Relaxed structures from a DFT study of interstitial Si at the Si core of the basal 90° Shockley partial in SiC (P63mc)

They can include metastable forms and reference structures, such as a clean host or a free molecule. Learned potentials proposed many of the starting structures, and made any amorphous part.

The defect in the dipole's cell (C448Si449), relaxed in r2SCAN:
897
Lattice="19.5304 -20.1947 -1.4829 17.7455 20.1947 1.5496 0 0 12.3107" pbc="T T T"
C 7.017 -2.979 -0.083
Si 5.34 -2.253 -0.101
C 19.111 -17.969 -0.025
Si 20.907 -17.344 -0.029
C 20.986 -15.45 -0.006
C 15.69 -15.424 -0.004
Si 17.464 -14.801 -0.001
Si 22.778 -14.826 -0.001
C 17.5 -12.907 0.017
C 22.815 -12.921 0.024
Si 15.737 -12.275 0.019
Si 21.043 -12.284 0.022
Si 26.389 -12.318 0.047
C 10.428 -10.413 0.028
C 15.736 -10.396 0.036
C 21.054 -10.388 0.04
Si 13.963 -9.779 0.037
Si 19.274 -9.757 0.041
Si 24.622 -9.746 0.048
C 8.649 -7.949 0.007
Si 10.422 -7.356 0.039
C 31.838 -5.334 0.042
Si 6.939 -4.851 -0.031
Si 28.202 -4.595 0.043
C 33.773 -2.821 0.009
C 28.2 -2.617 0.016
Si 32.01 -2.163 0.001
C 26.401 -10.4 0.053
C 13.941 -7.901 0.053
C 19.254 -7.86 0.059
C 29.988 -7.852 0.062
C 24.622 -7.827 0.061
Si 15.696 -7.26 0.06
Si 21.028 -7.225 0.062
Si 26.408 -7.177 0.063
C 10.414 -5.508 0.063
C 15.643 -5.377 0.083
C 20.976 -5.331 0.079
C 26.398 -5.255 0.075
Si 12.14 -4.82 0.084
Si 17.389 -4.728 0.085
Si 22.75 -4.681 0.079
C 12.084 -2.936 0.131
C 17.267 -2.836 0.105
C 22.636 -2.784 0.091
Si 15.474 -2.22 0.119
Si 20.797 -2.183 0.098
Si 26.246 -2.07 0.111
C 15.242 -0.336 0.145
C 20.573 -0.298 0.114
Si 18.76 0.326 0.114
Si 10.322 -2.409 0.156
Si 13.419 0.276 0.195
Si 24.039 0.383 0.174
C 25.837 -0.207 0.311
C 9.896 -0.576 0.451
C 8.311 -0.559 1.102
C 29.635 -0.193 1.341
Si 7.894 -2.392 1.443
C 2.94 -0.317 1.419
Si 4.765 0.293 1.369
C 4.941 2.183 1.433
Si 6.779 2.766 1.44
Si 18.251 -17.331 1.516
C 23.658 -15.472 1.534
C 18.33 -15.44 1.534
Si 14.834 -14.774 1.537
Si 20.112 -14.811 1.536
Si 7.769 -7.348 1.54
C 7.783 -5.494 1.523
C 4.447 -2.875 1.451
C 31.027 -2.764 1.542
Si 2.726 -2.213 1.456
Si 34.706 -2.189 1.535
Si 29.226 -2.059 1.491
C 34.906 -0.293 1.511
Si 36.701 0.334 1.514
Si 31.431 0.382 1.453
C 31.591 2.275 1.518
Si 33.366 2.882 1.526
Si 28.161 3.037 1.535
C 6.82 4.673 1.496
C 28.172 4.881 1.548
Si 29.946 5.456 1.548
Si 10.436 10.421 1.549
C 15.809 12.304 1.534
C 21.103 12.287 1.536
Si 17.592 12.93 1.531
Si 22.874 12.891 1.537
Si 12.255 12.958 1.537
C 17.658 14.822 1.511
C 22.914 14.766 1.513
Si 14.122 15.475 1.513
Si 19.446 15.452 1.504
C 19.573 17.349 1.474
Si 17.834 17.995 1.478
C 14.857 -12.893 1.555
C 20.152 -12.912 1.557
C 25.488 -12.949 1.578
Si 13.091 -12.272 1.558
Si 18.384 -12.281 1.559
Si 23.713 -12.295 1.568
C 13.088 -10.406 1.572
C 18.389 -10.393 1.576
C 23.727 -10.388 1.583
Si 11.313 -9.806 1.57
Si 16.614 -9.765 1.579
Si 21.944 -9.752 1.583
Si 27.294 -9.753 1.595
C 11.303 -7.946 1.579
C 16.588 -7.876 1.596
C 21.931 -7.848 1.599
C 27.303 -7.822 1.601
Si 13.055 -7.299 1.594
Si 18.352 -7.242 1.6
Si 23.711 -7.206 1.602
Si 29.093 -7.187 1.592
C 13.02 -5.426 1.619
C 18.294 -5.355 1.619
C 23.67 -5.305 1.617
C 29.113 -5.252 1.584
Si 9.545 -4.918 1.603
Si 14.752 -4.753 1.627
Si 20.052 -4.712 1.619
Si 30.944 -4.67 1.571
Si 25.454 -4.642 1.621
C 19.923 -2.819 1.629
C 25.353 -2.74 1.646
Si 18.115 -2.201 1.64
Si 23.481 -2.152 1.644
C 10.507 2.082 1.648
C 15.927 2.201 1.643
C 21.234 2.237 1.634
C 26.422 2.403 1.635
Si 12.299 2.766 1.645
Si 17.686 2.84 1.63
Si 22.971 2.888 1.633
C 12.234 4.668 1.603
C 17.606 4.728 1.605
C 22.91 4.772 1.605
Si 8.626 5.282 1.562
Si 14.017 5.328 1.601
Si 19.368 5.371 1.6
Si 24.652 5.445 1.596
C 8.635 7.211 1.556
C 13.992 7.234 1.578
C 19.335 7.263 1.58
C 24.637 7.312 1.58
C 29.952 7.323 1.565
Si 12.205 7.855 1.57
Si 17.556 7.881 1.577
Si 22.864 7.905 1.578
Si 28.178 7.925 1.569
C 12.212 9.765 1.553
C 17.553 9.771 1.558
C 22.856 9.774 1.563
Si 15.78 10.403 1.553
Si 21.089 10.402 1.556
Si 26.398 10.384 1.567
C 9.56 -3.088 1.667
C 14.648 -2.861 1.657
Si 12.866 -2.262 1.679
C 17.902 -0.316 1.65
C 23.2 -0.271 1.69
Si 16.093 0.308 1.671
Si 21.398 0.345 1.66
C 12.572 -0.38 1.761
Si 10.702 0.183 1.891
Si 26.621 0.557 1.883
Si 7.495 0.206 2.749
Si 28.841 0.581 2.818
C 5.625 -0.36 2.879
Si 20.904 -17.345 3.049
Si 6.94 -4.851 3.047
C 7.017 -2.979 2.995
C 28.194 -2.604 3.029
Si 5.341 -2.253 2.977
C 32.258 -0.263 3.005
Si 2.082 0.322 2.967
Si 34.053 0.35 3.04
C 7.685 2.103 2.969
C 2.245 2.214 2.988
Si 4.058 2.826 2.98
Si 5.93 5.33 3.036
C 20.298 14.809 3.048
Si 22.078 15.424 3.044
Si 16.795 15.462 3.046
C 16.925 17.36 3.021
C 19.107 -17.969 3.053
C 20.984 -15.451 3.072
C 15.691 -15.42 3.073
Si 17.465 -14.799 3.077
Si 22.777 -14.828 3.076
C 17.5 -12.906 3.095
C 22.814 -12.923 3.1
Si 15.736 -12.277 3.098
Si 21.042 -12.286 3.1
Si 26.389 -12.32 3.124
C 10.428 -10.416 3.106
C 15.736 -10.397 3.114
C 21.052 -10.391 3.117
C 26.399 -10.403 3.128
Si 13.963 -9.78 3.115
Si 19.272 -9.76 3.119
Si 24.621 -9.749 3.126
C 8.65 -7.95 3.085
C 13.942 -7.902 3.131
C 19.249 -7.864 3.136
C 29.989 -7.856 3.122
C 24.618 -7.83 3.14
Si 10.422 -7.357 3.117
Si 15.697 -7.26 3.138
Si 21.02 -7.231 3.14
Si 26.405 -7.179 3.144
C 10.414 -5.508 3.14
C 31.831 -5.329 3.109
Si 28.199 -4.586 3.117
C 33.779 -2.818 3.071
Si 32.025 -2.156 3.053
C 34.212 2.241 3.063
C 29.004 2.42 3.051
Si 9.543 2.689 3.139
Si 30.769 2.952 3.059
C 9.527 4.621 3.119
C 14.93 4.708 3.145
C 20.262 4.746 3.142
C 25.535 4.842 3.135
C 30.811 4.822 3.082
Si 11.318 5.291 3.133
Si 16.702 5.354 3.14
Si 22.015 5.397 3.135
Si 27.294 5.47 3.1
C 11.31 7.212 3.111
C 16.67 7.251 3.119
C 21.989 7.279 3.118
C 27.291 7.33 3.107
Si 9.53 7.855 3.095
Si 14.884 7.869 3.114
Si 20.214 7.891 3.116
Si 25.517 7.921 3.114
C 9.538 9.773 3.084
C 14.887 9.767 3.095
C 20.207 9.772 3.098
C 25.511 9.779 3.107
Si 13.111 10.406 3.089
Si 18.439 10.405 3.093
Si 23.738 10.392 3.099
C 13.141 12.316 3.075
C 18.463 12.3 3.073
C 23.742 12.263 3.081
Si 14.931 12.937 3.07
Si 20.239 12.921 3.071
C 14.995 14.832 3.053
C 15.644 -5.376 3.161
C 20.962 -5.339 3.156
C 26.39 -5.249 3.157
Si 12.14 -4.82 3.162
Si 17.391 -4.727 3.163
Si 22.729 -4.694 3.158
C 12.084 -2.936 3.209
C 17.273 -2.834 3.182
C 22.581 -2.8 3.162
Si 10.322 -2.409 3.234
Si 15.477 -2.219 3.196
Si 20.765 -2.185 3.17
Si 26.212 -2.077 3.194
C 15.246 -0.335 3.222
C 20.53 -0.301 3.18
Si 18.739 0.326 3.186
Si 24.009 0.379 3.244
C 13.239 2.168 3.196
C 18.585 2.219 3.171
C 23.849 2.274 3.179
Si 15.01 2.817 3.178
Si 20.333 2.861 3.163
Si 25.556 2.981 3.165
Si 13.421 0.276 3.272
C 25.815 -0.219 3.356
C 9.897 -0.576 3.529
C 8.312 -0.559 4.18
Si 29.355 -1.972 4.411
C 29.642 -0.12 4.386
Si 4.765 0.293 4.447
C 4.447 -2.875 4.529
Si 7.894 -2.392 4.521
Si 2.725 -2.213 4.533
C 2.94 -0.317 4.496
Si 31.43 0.414 4.522
C 4.94 2.183 4.511
Si 6.779 2.766 4.518
C 18.019 19.892 4.535
Si 18.247 -17.332 4.595
C 23.657 -15.472 4.611
C 18.329 -15.44 4.613
Si 14.83 -14.78 4.616
Si 20.111 -14.812 4.615
C 14.854 -12.897 4.633
C 20.152 -12.913 4.636
Si 13.089 -12.275 4.636
Si 18.384 -12.282 4.638
Si 23.712 -12.299 4.645
C 13.087 -10.409 4.65
Si 11.314 -9.807 4.647
Si 7.77 -7.349 4.617
C 7.783 -5.494 4.6
C 29.119 -5.303 4.634
Si 30.939 -4.673 4.641
C 31.074 -2.764 4.586
Si 34.692 -2.187 4.613
C 34.887 -0.291 4.587
Si 36.692 0.334 4.591
C 31.595 2.291 4.592
Si 33.367 2.889 4.603
Si 28.163 3.016 4.618
C 6.82 4.673 4.573
C 28.172 4.865 4.63
Si 8.626 5.282 4.639
Si 29.945 5.449 4.627
C 8.635 7.211 4.633
C 29.951 7.318 4.643
Si 12.205 7.855 4.648
Si 28.178 7.921 4.647
C 12.213 9.765 4.63
C 17.552 9.771 4.635
C 22.856 9.774 4.64
Si 10.436 10.418 4.618
Si 15.779 10.404 4.631
Si 21.088 10.402 4.634
Si 26.398 10.383 4.645
C 15.809 12.306 4.612
C 21.103 12.287 4.614
Si 17.591 12.931 4.609
Si 22.875 12.89 4.615
Si 12.253 12.961 4.607
C 17.657 14.823 4.589
C 22.914 14.765 4.591
Si 14.119 15.478 4.585
Si 19.446 15.453 4.583
C 19.57 17.349 4.553
Si 17.829 17.995 4.556
C 25.488 -12.95 4.655
C 18.389 -10.394 4.655
C 23.723 -10.395 4.658
Si 16.614 -9.766 4.657
Si 21.941 -9.756 4.66
Si 27.292 -9.76 4.67
C 11.303 -7.946 4.656
C 16.588 -7.876 4.675
C 21.923 -7.853 4.676
C 27.299 -7.835 4.677
Si 13.055 -7.299 4.671
Si 18.352 -7.242 4.679
Si 23.701 -7.216 4.681
Si 29.097 -7.214 4.654
C 13.02 -5.426 4.697
C 18.293 -5.354 4.698
C 23.652 -5.316 4.696
Si 9.545 -4.918 4.68
Si 14.753 -4.753 4.704
Si 20.051 -4.712 4.701
Si 25.429 -4.656 4.704
C 9.561 -3.088 4.744
C 14.65 -2.86 4.734
C 19.924 -2.817 4.719
C 25.252 -2.751 4.693
Si 18.116 -2.199 4.723
Si 23.414 -2.156 4.7
C 17.901 -0.314 4.734
C 23.116 -0.272 4.729
Si 21.348 0.347 4.717
C 10.507 2.082 4.726
C 15.926 2.201 4.722
C 21.216 2.241 4.704
C 26.418 2.392 4.705
Si 12.299 2.766 4.723
Si 17.685 2.84 4.709
Si 22.947 2.905 4.696
C 12.234 4.667 4.681
C 17.606 4.728 4.683
C 22.902 4.783 4.675
Si 14.017 5.328 4.679
Si 19.368 5.372 4.678
Si 24.648 5.449 4.665
C 13.993 7.234 4.656
C 19.335 7.263 4.658
C 24.636 7.313 4.654
Si 17.555 7.881 4.655
Si 22.863 7.905 4.654
Si 12.867 -2.262 4.757
C 12.573 -0.38 4.839
Si 16.092 0.309 4.753
Si 26.569 0.542 4.93
Si 10.703 0.183 4.969
Si 7.495 0.206 5.827
C 5.625 -0.36 5.956
Si 2.081 0.322 6.043
Si 28.816 0.502 5.957
C 7.686 2.103 6.047
C 19.107 -17.969 6.13
Si 20.905 -17.345 6.127
C 20.985 -15.451 6.15
Si 6.939 -4.852 6.124
C 7.017 -2.979 6.073
Si 5.34 -2.253 6.055
Si 31.994 -2.148 6.148
C 32.226 -0.253 6.091
Si 34.037 0.35 6.122
C 2.244 2.213 6.066
C 34.206 2.241 6.142
C 29 2.368 6.138
Si 4.058 2.826 6.058
Si 30.762 2.935 6.142
Si 5.93 5.329 6.113
C 13.136 12.319 6.15
Si 14.928 12.94 6.147
Si 20.239 12.921 6.148
C 14.99 14.838 6.129
C 20.298 14.809 6.126
Si 22.077 15.424 6.121
Si 16.791 15.465 6.123
C 16.915 17.363 6.1
C 15.688 -15.423 6.152
Si 17.463 -14.8 6.155
Si 22.777 -14.828 6.155
C 17.499 -12.907 6.173
C 22.815 -12.923 6.18
Si 15.735 -12.279 6.175
Si 21.042 -12.286 6.179
Si 26.389 -12.322 6.202
C 10.429 -10.416 6.182
C 15.736 -10.399 6.192
C 21.052 -10.391 6.197
C 26.398 -10.407 6.207
Si 13.963 -9.781 6.192
Si 19.273 -9.759 6.198
Si 24.613 -9.761 6.204
C 8.65 -7.95 6.162
C 13.942 -7.902 6.208
C 19.25 -7.862 6.215
C 24.601 -7.854 6.217
C 29.986 -7.857 6.204
Si 10.422 -7.357 6.194
Si 15.697 -7.259 6.216
Si 21.022 -7.229 6.219
Si 26.38 -7.218 6.221
C 10.415 -5.508 6.218
C 15.644 -5.376 6.239
C 20.965 -5.335 6.238
C 26.347 -5.32 6.233
C 31.829 -5.324 6.185
Si 12.141 -4.82 6.24
Si 28.179 -4.786 6.198
Si 17.391 -4.727 6.242
Si 22.735 -4.688 6.245
C 33.76 -2.811 6.156
Si 28.108 -2.525 6.159
C 23.808 2.308 6.243
Si 9.543 2.689 6.217
Si 20.332 2.862 6.244
Si 25.526 3.006 6.213
C 9.527 4.621 6.196
C 14.931 4.708 6.224
C 20.263 4.747 6.221
C 30.805 4.81 6.162
C 25.527 4.852 6.204
Si 11.319 5.291 6.21
Si 16.703 5.354 6.219
Si 22.015 5.399 6.214
Si 27.295 5.462 6.178
C 11.311 7.212 6.188
C 16.67 7.252 6.197
C 21.989 7.281 6.196
C 27.292 7.323 6.185
Si 9.53 7.855 6.172
Si 14.884 7.869 6.192
Si 20.214 7.891 6.194
Si 25.517 7.917 6.192
C 9.539 9.774 6.16
C 14.886 9.768 6.172
C 20.207 9.773 6.176
C 25.512 9.776 6.185
Si 13.109 10.407 6.166
Si 18.439 10.406 6.171
Si 23.738 10.39 6.177
C 18.463 12.3 6.151
C 23.742 12.262 6.158
C 12.085 -2.936 6.286
C 17.272 -2.834 6.263
C 22.605 -2.787 6.271
Si 10.322 -2.409 6.311
Si 15.477 -2.219 6.276
Si 20.774 -2.179 6.264
Si 25.928 -1.992 6.266
C 15.246 -0.334 6.303
C 20.542 -0.293 6.275
C 25.571 -0.162 6.311
Si 18.743 0.327 6.273
Si 23.857 0.425 6.269
C 13.239 2.168 6.275
C 18.585 2.22 6.252
Si 15.011 2.817 6.257
Si 13.421 0.277 6.351
C 9.897 -0.576 6.607
C 8.312 -0.559 7.257
Si 4.764 0.293 7.524
C 4.446 -2.875 7.605
Si 7.894 -2.392 7.598
Si 2.724 -2.213 7.61
C 2.939 -0.318 7.572
C 29.626 -0.147 7.594
Si 31.421 0.403 7.637
C 4.94 2.183 7.588
Si 6.779 2.766 7.595
C 19.568 17.35 7.629
Si 17.826 17.996 7.632
C 18.017 19.892 7.609
Si 18.25 -17.333 7.673
C 23.657 -15.472 7.69
C 18.329 -15.441 7.69
Si 14.827 -14.784 7.694
Si 20.112 -14.811 7.692
C 25.488 -12.95 7.734
C 14.853 -12.9 7.711
C 20.152 -12.912 7.714
Si 13.089 -12.274 7.712
Si 18.383 -12.282 7.715
Si 23.712 -12.299 7.725
C 13.087 -10.408 7.726
C 18.389 -10.393 7.733
C 23.724 -10.395 7.742
Si 11.314 -9.807 7.724
Si 16.614 -9.765 7.734
Si 21.943 -9.754 7.739
C 11.303 -7.946 7.734
Si 7.769 -7.349 7.695
Si 13.055 -7.299 7.749
C 7.783 -5.494 7.678
C 29.132 -5.327 7.75
Si 30.947 -4.684 7.729
C 31.094 -2.778 7.726
Si 34.692 -2.188 7.692
C 34.891 -0.292 7.66
Si 36.693 0.333 7.666
Si 26.308 0.625 7.745
C 31.588 2.284 7.681
Si 33.363 2.885 7.685
Si 28.163 2.989 7.694
C 6.82 4.673 7.651
C 28.17 4.846 7.71
Si 8.626 5.282 7.717
Si 24.65 5.445 7.75
Si 29.94 5.441 7.706
C 8.636 7.211 7.711
C 13.993 7.234 7.733
C 19.336 7.263 7.737
C 24.638 7.31 7.734
C 29.95 7.312 7.722
Si 12.206 7.855 7.725
Si 17.556 7.881 7.733
Si 22.864 7.903 7.733
Si 28.178 7.921 7.724
C 12.213 9.764 7.707
C 17.552 9.771 7.713
C 22.856 9.773 7.718
Si 10.436 10.417 7.698
Si 15.779 10.405 7.708
Si 21.089 10.402 7.712
Si 26.398 10.382 7.723
C 15.807 12.306 7.689
C 21.103 12.286 7.691
Si 17.59 12.932 7.686
Si 22.875 12.89 7.692
Si 12.25 12.962 7.685
C 17.655 14.824 7.665
C 22.914 14.765 7.669
Si 14.113 15.483 7.663
Si 19.444 15.453 7.66
Si 27.293 -9.763 7.751
C 16.589 -7.876 7.752
C 21.929 -7.848 7.756
C 27.301 -7.841 7.755
Si 18.353 -7.242 7.757
Si 23.709 -7.208 7.759
Si 29.102 -7.227 7.755
C 13.02 -5.426 7.774
C 18.294 -5.353 7.777
C 23.668 -5.302 7.777
Si 9.545 -4.918 7.758
Si 14.752 -4.753 7.782
Si 20.052 -4.71 7.781
Si 25.454 -4.636 7.787
C 9.561 -3.088 7.822
C 14.649 -2.86 7.813
C 19.925 -2.815 7.803
Si 12.866 -2.262 7.835
Si 18.117 -2.199 7.804
Si 23.449 -2.136 7.838
C 17.904 -0.313 7.818
C 23.157 -0.25 7.849
Si 16.094 0.309 7.833
Si 21.369 0.352 7.827
C 10.507 2.082 7.803
C 15.927 2.202 7.801
C 21.219 2.244 7.789
C 26.394 2.427 7.756
Si 12.299 2.766 7.801
Si 17.687 2.84 7.789
Si 22.946 2.915 7.786
C 12.235 4.667 7.759
C 17.607 4.729 7.762
C 22.903 4.788 7.759
Si 14.017 5.328 7.757
Si 19.369 5.372 7.758
C 25.301 -2.71 7.852
Si 29.363 -2.026 7.883
C 12.573 -0.38 7.917
Si 10.703 0.183 8.046
C 27.233 -0.329 8.87
Si 7.495 0.206 8.904
C 5.625 -0.36 9.034
C 7.017 -2.979 9.15
Si 5.34 -2.253 9.132
Si 2.081 0.322 9.12
C 7.685 2.103 9.124
C 2.245 2.213 9.143
Si 4.058 2.826 9.135
C 19.11 -17.969 9.208
Si 20.906 -17.345 9.204
C 20.985 -15.451 9.227
C 15.688 -15.426 9.229
Si 17.463 -14.802 9.231
Si 22.777 -14.827 9.233
C 8.65 -7.95 9.24
Si 6.939 -4.852 9.202
C 33.786 -2.822 9.248
Si 32.033 -2.165 9.247
C 32.267 -0.269 9.173
Si 34.056 0.346 9.2
Si 28.871 0.483 9.156
C 34.211 2.239 9.22
C 28.969 2.354 9.24
Si 30.749 2.926 9.227
C 30.8 4.803 9.243
Si 5.93 5.329 9.191
C 9.541 9.773 9.24
C 14.886 9.767 9.25
Si 13.109 10.407 9.243
Si 18.439 10.406 9.248
C 13.135 12.318 9.227
C 18.462 12.3 9.228
C 23.742 12.262 9.236
Si 14.927 12.94 9.224
Si 20.238 12.921 9.226
C 14.989 14.837 9.205
C 20.297 14.809 9.203
Si 22.077 15.424 9.199
Si 16.791 15.464 9.201
C 16.915 17.362 9.176
C 17.499 -12.908 9.25
C 22.815 -12.923 9.258
Si 15.735 -12.278 9.252
Si 21.043 -12.285 9.257
Si 26.389 -12.32 9.28
C 10.429 -10.414 9.259
C 15.736 -10.398 9.269
C 21.054 -10.388 9.275
C 26.4 -10.405 9.287
Si 13.963 -9.78 9.269
Si 19.274 -9.758 9.275
Si 24.622 -9.749 9.282
C 13.942 -7.902 9.286
C 19.252 -7.861 9.293
C 29.99 -7.863 9.297
C 24.621 -7.83 9.293
Si 10.422 -7.357 9.272
Si 15.697 -7.259 9.294
Si 21.025 -7.226 9.297
Si 26.409 -7.183 9.295
C 10.414 -5.508 9.295
C 15.644 -5.376 9.317
C 20.97 -5.333 9.315
C 26.411 -5.26 9.305
C 31.835 -5.337 9.27
Si 12.14 -4.82 9.317
Si 17.391 -4.727 9.32
Si 22.741 -4.682 9.322
Si 28.245 -4.647 9.293
C 17.271 -2.834 9.342
C 28.303 -2.764 9.335
Si 20.779 -2.18 9.348
Si 26.416 -2.026 9.282
C 18.59 2.22 9.332
C 23.829 2.308 9.324
Si 9.543 2.689 9.295
Si 15.011 2.817 9.335
Si 20.338 2.862 9.328
Si 25.544 2.985 9.33
C 9.527 4.621 9.274
C 14.931 4.708 9.302
C 20.265 4.747 9.302
C 25.537 4.843 9.288
Si 11.319 5.291 9.288
Si 16.703 5.354 9.297
Si 22.017 5.398 9.299
Si 27.296 5.467 9.254
C 11.311 7.212 9.266
C 16.67 7.252 9.274
C 21.99 7.28 9.277
C 27.292 7.327 9.26
Si 9.531 7.855 9.251
Si 14.884 7.869 9.269
Si 20.215 7.891 9.273
Si 25.518 7.918 9.269
C 20.207 9.772 9.254
C 25.512 9.777 9.262
Si 23.738 10.391 9.255
C 12.084 -2.936 9.364
C 22.6 -2.786 9.358
Si 10.322 -2.409 9.389
Si 15.476 -2.219 9.354
C 15.246 -0.335 9.381
C 20.551 -0.296 9.364
Si 13.421 0.276 9.429
Si 18.75 0.327 9.357
Si 24.025 0.432 9.368
C 13.239 2.168 9.352
C 25.805 -0.102 9.596
C 9.896 -0.576 9.684
C 8.311 -0.559 10.335
C 2.939 -0.317 10.65
C 29.7 -0.232 10.647
Si 4.765 0.293 10.601
Si 18.251 -17.332 10.75
C 4.447 -2.875 10.683
Si 7.894 -2.392 10.676
Si 2.725 -2.213 10.688
C 34.902 -0.294 10.742
Si 36.699 0.333 10.745
Si 31.458 0.37 10.716
C 4.941 2.183 10.666
Si 6.779 2.766 10.673
C 6.82 4.673 10.729
C 17.655 14.823 10.743
C 22.914 14.765 10.746
Si 14.12 15.475 10.746
Si 19.445 15.453 10.737
C 19.569 17.349 10.707
Si 17.827 17.995 10.71
C 18.018 19.892 10.686
C 23.658 -15.472 10.767
C 18.33 -15.44 10.767
Si 14.833 -14.777 10.771
Si 20.112 -14.811 10.77
C 14.856 -12.894 10.789
C 20.152 -12.912 10.791
C 25.488 -12.949 10.812
Si 13.091 -12.27 10.79
Si 18.384 -12.282 10.792
Si 23.714 -12.295 10.802
C 13.088 -10.405 10.804
C 18.389 -10.393 10.81
C 23.727 -10.388 10.817
Si 11.313 -9.806 10.802
Si 16.614 -9.765 10.811
Si 27.294 -9.755 10.828
Si 21.946 -9.749 10.816
C 11.303 -7.945 10.811
C 16.589 -7.875 10.829
C 21.936 -7.842 10.832
C 27.305 -7.828 10.834
Si 7.769 -7.348 10.772
Si 13.054 -7.299 10.826
Si 18.353 -7.241 10.834
Si 23.719 -7.198 10.835
Si 29.1 -7.204 10.837
C 7.783 -5.493 10.755
C 23.686 -5.291 10.849
C 29.13 -5.294 10.838
Si 9.545 -4.918 10.836
Si 30.954 -4.688 10.812
Si 25.482 -4.619 10.845
C 31.058 -2.786 10.794
Si 34.704 -2.19 10.776
Si 29.265 -2.108 10.796
C 31.588 2.267 10.756
Si 33.363 2.88 10.76
Si 28.16 3.036 10.786
C 12.234 4.668 10.836
C 17.607 4.728 10.84
C 22.91 4.779 10.841
C 28.175 4.88 10.787
Si 8.626 5.282 10.795
Si 14.017 5.328 10.834
Si 19.37 5.372 10.836
Si 24.654 5.444 10.829
Si 29.945 5.453 10.785
C 8.636 7.212 10.789
C 13.993 7.234 10.811
C 19.336 7.263 10.815
C 24.639 7.31 10.811
C 29.953 7.322 10.799
Si 12.206 7.854 10.803
Si 17.556 7.881 10.81
Si 22.865 7.903 10.812
Si 28.178 7.924 10.8
C 12.214 9.764 10.786
C 17.552 9.771 10.79
C 22.856 9.773 10.796
Si 10.437 10.415 10.783
Si 15.779 10.404 10.785
Si 21.089 10.402 10.789
Si 26.398 10.383 10.8
C 15.807 12.306 10.766
C 21.103 12.287 10.768
Si 17.59 12.931 10.763
Si 22.875 12.89 10.769
Si 12.254 12.956 10.768
C 13.019 -5.426 10.852
C 18.295 -5.354 10.854
Si 14.751 -4.753 10.86
Si 20.054 -4.71 10.857
C 9.56 -3.088 10.899
C 14.647 -2.861 10.89
C 19.923 -2.818 10.879
C 25.422 -2.707 10.851
Si 12.865 -2.262 10.912
Si 18.116 -2.201 10.882
Si 23.53 -2.137 10.865
C 17.905 -0.315 10.895
C 23.241 -0.255 10.909
Si 16.094 0.309 10.91
Si 21.417 0.349 10.892
C 10.507 2.082 10.881
C 15.928 2.201 10.879
C 21.235 2.24 10.868
C 26.421 2.435 10.877
Si 12.299 2.766 10.879
Si 17.689 2.84 10.867
Si 22.966 2.899 10.869
C 12.571 -0.38 10.994
Si 10.702 0.183 11.124
Si 26.598 0.607 11.162
Si 7.494 0.206 11.982
C 5.624 -0.36 12.112
Si 28.849 0.547 12.08
Si 2.084 0.322 12.199
C 7.685 2.103 12.202
C 2.246 2.214 12.221
Si 4.059 2.826 12.213
C 32.281 -0.273 12.255
Si 34.064 0.346 12.281
C 34.213 2.238 12.297
C 29.009 2.402 12.297
Si 30.769 2.944 12.298
C 30.811 4.818 12.318
Si 5.931 5.33 12.269
Si 27.294 5.479 12.332
C 11.311 7.212 12.344
C 27.291 7.336 12.338
Si 9.53 7.856 12.33
Si 14.884 7.869 12.347
Si 25.516 7.921 12.347
C 9.539 9.774 12.32
C 14.887 9.767 12.328
C 20.208 9.772 12.331
C 25.51 9.779 12.34
Si 13.11 10.406 12.323
Si 18.439 10.405 12.326
Si 23.738 10.392 12.332
C 13.139 12.316 12.309
C 18.463 12.3 12.305
C 23.742 12.263 12.314
Si 14.93 12.937 12.304
Si 20.238 12.921 12.303
C 14.994 14.832 12.287
C 20.297 14.808 12.28
Si 22.077 15.424 12.276
Si 16.794 15.462 12.28
C 16.924 17.36 12.259
C 13.238 2.168 12.429
C 18.594 2.218 12.407
C 23.855 2.276 12.411
Si 9.543 2.689 12.372
Si 15.01 2.817 12.412
Si 20.343 2.858 12.402
Si 25.554 2.995 12.412
C 9.526 4.621 12.352
C 14.93 4.708 12.379
C 20.267 4.744 12.378
C 25.535 4.851 12.372
Si 11.318 5.291 12.366
Si 16.702 5.354 12.374
Si 22.02 5.394 12.375
C 16.67 7.252 12.352
C 21.991 7.278 12.354
Si 20.215 7.89 12.35
C 18.022 19.892 13.765
